Simulation summary

At the r2SCAN+rVV10 level, a molybdenum phosphide (10-10) (P-6m2)/Ba<sub>2</sub>ZnSb<sub>2</sub> (010) (Ibam) stack shows a closest atomic contact across the interface of 2.85 Å and an interface dipole of 2.64 eV.

At the r2SCAN+rVV10 level, Fd-3m NdMg2(100) on I-42m Cu2CdSiTe4(001) shows a closest atomic contact across the interface of 2.83 Å and an interface dipole of -1.60 eV.

According to r2SCAN+rVV10, a gold (100) (Fm-3m)/calcium hydride iodide (001) (P4/nmm) stack has a closest atomic contact across the interface of 3.10 Å and an interface dipole of 0.89 eV.

According to r2SCAN+rVV10, a niobium-germanium (110) (Pm-3n)/calcium pyroniobate (110) (Fd-3m) stack has a closest atomic contact across the interface of 2.04 Å and an interface dipole of -0.36 eV.

According to r2SCAN+rVV10, R-3m BaNiF6(10-10) on P41212 SiO2(001) has a closest atomic contact across the interface of 1.65 Å.

At the r2SCAN+rVV10 level, a Ba<sub>2</sub>ZrO<sub>4</sub> (001) (I4/mmm)/zinc chromite (100) (Fd-3m) stack shows a closest atomic contact across the interface of 1.84 Å and an interface dipole of -2.87 eV.

At the r2SCAN+rVV10 level, Cm ScAl3N4(010) [wurtzite (11-20)] on Cmc21 Si2N2O(100) shows a closest atomic contact across the interface of 1.71 Å.

At the r2SCAN+rVV10 level, a tungsten carbide (10-11) (P-6m2)/copper zinc silicon sulfide (010) (Pmn2<sub>1</sub>) stack shows a closest atomic contact across the interface of 1.95 Å and an interface dipole of -0.41 eV.

According to r2SCAN+rVV10, a tungsten (110) (Im-3m)/TaVO<sub>5</sub> (100) (Pnma) stack has a closest atomic contact across the interface of 2.02 Å and an interface dipole of -1.11 eV.

According to r2SCAN+rVV10, a nickel germanide (101) (Pnma)/aluminum niobate (110) (C2/m) stack has a closest atomic contact across the interface of 1.90 Å and an interface dipole of -0.01 eV.

According to r2SCAN+rVV10, a neodymium monoselenide (100) (Fm-3m)/barium calcium tungstate (110) (I4/m) stack has a closest atomic contact across the interface of 2.55 Å and an interface dipole of 0.28 eV.

At the r2SCAN+rVV10 level, Pm-3m TmIn3(110) on P-3m1 Sm2O2S(01-11) shows a closest atomic contact across the interface of 2.08 Å and an interface dipole of 0.70 eV.

According to r2SCAN+rVV10, P63/mmc TiSe(10-10) on Fd-3m Si(111) has a closest atomic contact across the interface of 2.41 Å.

At the r2SCAN+rVV10 level, a titanium monosilicide (210) (Pnma)/boron (01-12) (R-3m) stack shows a closest atomic contact across the interface of 2.14 Å and an interface dipole of -0.19 eV.

According to r2SCAN+rVV10, a zirconium nitride (100) (Fm-3m)/TmNiSb (100) (F-43m) stack has a closest atomic contact across the interface of 1.92 Å and an interface dipole of -1.28 eV.

According to r2SCAN+rVV10, P-3m1 Sc2C(01-11) on C2/c Y2SiO5(10-1) has a closest atomic contact across the interface of 2.07 Å and an interface dipole of 0.23 eV.